First-principles data

Compound & System & Theory & Remark & log10 of net reaction events per site per second at 150 °C, disregarding competing reactions & log10 of net reaction events per site per second at 250 °C, disregarding competing reactions & log10 of net reaction events per site per second at 350 °C, disregarding competing reactions \\
\hline
a-SiO$_{2}$ (4.1 OH/nm²) & reaction O-[C4H12NSi]* + AlMe2(OiPr) → O-AlMe(OiPr)* + [C4H12NSi]Me (AlMe2(OiPr) = isopropoxodimethylaluminium) at a full inhibitor layer of bis(dimethylamino)dimethylsilane (bound by SiMe2(NMe2)2 + H* → SiC4H12N* + C2H7N; 2.1 per nm²), 1.45 nm² cell, gas at 10 Pa & transition-state theory on r2SCAN+rVV10 & not checked against measurements; one patch of a glass that a learned potential made; the slab has a lower form; with estimated vibrations & -12.1 & -10.3 & -9.2 \\